Simulation summary

| formula | symmetry | theory | refractive index | birefringence |
|---|---|---|---|---|
| SrTaF₇ | No. 11 | r²SCAN, of the electrons alone, at long wavelengths | 1.547 | 0.027 |